Calculated properties

With PBEsol, we obtain for diffusion of N within the plane of the Σ3 (112)/[1-10] symmetric tilt GB of FCC Cu (remark: the same calculation in r2SCAN missed its lab check) a Q ∥ [1-10] (incl. any defect formation) of 0.33 eV, a change in diffusion activation energy from bulk to boundary (direction of lowest activation energy) of -0.75 eV and a Qgb,min − Q_bulk + E_seg of -1.12 eV.

Calculations on diffusion of O along the (20-21)[1-210] symmetric tilt GB in hcp Ru with RPBE (remark: the same calculation in r2SCAN missed its lab check) yield a Q ∥ [1-210] (incl. any defect formation) of 0.89 eV, a Q ∥ [10-1-4] (incl. any defect formation) of 1.94 eV, a change in diffusion activation energy from bulk to boundary (direction of lowest activation energy) of -0.09 eV and a Qgb,min − Q_bulk + E_seg of -1.15 eV.

With PBEsol, we obtain for Cl diffusion along the coincidence interface of Ir(111) with N-terminated wurtzite AlN(000-1) (matched at 4:3 surface cells, rotated by 30°, AlN strained by 1% and 1%) (remark: the same calculation in r2SCAN missed its lab check; an idealized interface) a Q ∥ [-101] (incl. any defect formation) of 1.50 eV, a Q ∥ [1-21] (incl. any defect formation) of 1.50 eV, a change in diffusion activation energy from bulk to boundary (direction of lowest activation energy) of -1.97 eV and a Qgb,min − Q_bulk + E_seg of -4.87 eV.

Calculations on Ag diffusion along the coincidence interface of Cu(111) with C-terminated 3C-SiC(-1-1-1) (domain-matched at 13:9 surface unit cells, 13.9° twist, SiC carrying strains of -1.4% and -1.4%) with PBEsol (remark: the same calculation in r2SCAN missed its lab check; an idealized interface) yield a Q ∥ [-101] (incl. any defect formation) of 1.52 eV, a Q ∥ [1-21] (incl. any defect formation) of 1.52 eV, a change in diffusion activation energy from bulk to boundary (direction of lowest activation energy) of -0.40 eV and a Qgb,min − Q_bulk + E_seg of -0.43 eV.

Calculations on Th diffusion along the coincident-site Ir(111)/TaN(0001) heterointerface (N-terminated, WC-type TaN) (domain-matched at 16:13 surface unit cells, 13.9° twist, TaN carrying strains of 2.7% and 2.7%) with PBEsol (remark: the same calculation in r2SCAN missed its lab check; an idealized interface) yield a Q ∥ [1-21] (incl. any defect formation) of 3.86 eV.

With RPBE, we obtain for N migration along the Σ5 (210)[001] symmetric tilt grain boundary in fcc Ag (remark: the same calculation in r2SCAN missed its lab check) a Q ∥ [001] (incl. any defect formation) of 0.23 eV, a Q ∥ [1-20] (incl. any defect formation) of 0.25 eV, a change in diffusion activation energy from bulk to boundary (direction of lowest activation energy) of -0.27 eV and a Qgb,min − Q_bulk + E_seg of -0.57 eV.

With r2SCAN+rVV10, we obtain for Th diffusion along the coincidence interface of Ir(111) with two sheets of graphene (13:16 surface unit cell match, twist angle 13.9°, graphene strain -0.5% and -0.5%) (remark: the same calculation in r2SCAN missed its lab check; an idealized interface) a Q ∥ [-101] (incl. any defect formation) of 3.51 eV, a Q ∥ [1-21] (incl. any defect formation) of 3.51 eV, a change in diffusion activation energy from bulk to boundary (direction of lowest activation energy) of 0.26 eV and a Qgb,min − Q_bulk + E_seg of -4.76 eV.

With PBEsol, we obtain for volume diffusion of Mg in fcc Al (remark: the same calculation in r2SCAN missed its lab check) an activation enthalpy of diffusion, including any defect formation enthalpy of 1.33 eV.

Calculations on diffusion of H along the Σ9 (114)[1-10] symmetric tilt grain boundary of fcc Ir with r2SCAN (remark: this method missed its lab check) yield a Q ∥ [1-10] (incl. any defect formation) of 0.12 eV, a Q ∥ [22-1] (incl. any defect formation) of 1.03 eV, a change in diffusion activation energy from bulk to boundary (direction of lowest activation energy) of -0.18 eV and a Qgb,min − Q_bulk + E_seg of -0.98 eV.

Calculations on N interface diffusion at the Mo(110) ∥ Ru(0001) CSL interface (15:16 surface cells in registry, relative rotation 24.7°, ruthenium strained by 3% and 0.9%) with PBEsol (remark: the same calculation in r2SCAN missed its lab check; an idealized interface) yield a Q ∥ [-111] (incl. any defect formation) of 1.30 eV, a Q ∥ [1-12] (incl. any defect formation) of 1.30 eV, a change in diffusion activation energy from bulk to boundary (direction of lowest activation energy) of 0.51 eV and a Qgb,min − Q_bulk + E_seg of -0.32 eV.

Calculations on Si diffusion along the Σ19 (116)[1-10] symmetric tilt grain boundary in bcc Mo with r2SCAN (remark: this method missed its lab check; may depend on the cell's width) yield a Q ∥ [33-1] (incl. any defect formation) of 3.95 eV, a change in diffusion activation energy from bulk to boundary (direction of lowest activation energy) of -2.71 eV and a Qgb,min − Q_bulk + E_seg of -4.33 eV.

Calculations on diffusion of Ni along the Rh(111)–α-Al2O3(0001) coincidence boundary, Al2O3 being Al-terminated (domain-matched at 3:1 surface unit cells, 30° twist, Al2O3 carrying strains of -2.2% and -2.2%) with RPBE (remark: the same calculation in r2SCAN missed its lab check; an idealized interface; the cell's two interfaces act on each other across the thin layer) yield a Q ∥ [-101] (incl. any defect formation) of 2.29 eV, a Q ∥ [1-21] (incl. any defect formation) of 2.29 eV, a change in diffusion activation energy from bulk to boundary (direction of lowest activation energy) of -0.91 eV and a Qgb,min − Q_bulk + E_seg of -1.06 eV.